Computed values

We ran r²SCAN on Ca2ScNbO6 (space group Fm-3m) and found that its V/N is 13 Å³/atom.
When AuIn₃P₂Te₂ (space group P-4m2) is calculated with HSE06, the V/N is 29 Å³/atom.